First-principles data

Formula & System & Method & Remark & Result \\
\hline
transition state for gas-phase ligand exchange between RuHCl(CO)$_3$ and SiH$_4$ to give RuH$_2$(CO)$_3$ and SiH$_3$Cl & via the spin-singlet route & ωB97X-D3(BJ) & - & unsigned imaginary frequency ν$_i$ 257 cm-1; length of the extra ruthenium-silicon bond connecting the two reaction partners 2.82 Å; Ru–Si Mayer BO (additional inter-reactant bond) 0.29; sum of Hirshfeld atomic charges Σq over the fragment from reactant 1 0.08 e \\
ligand redistribution WH$_2$Cl$_3$(g) + BH$_3$(g) → WH$_3$Cl$_2$(g) + BH$_2$Cl(g) & - & CCSD(T)//ωB97X-D3(BJ) & not checked against measurements; a structure keeps a stray imaginary mode; strong spin-orbit coupling is left out & enthalpy change of the reaction at 298 K 7.3 kJ mol⁻¹ \\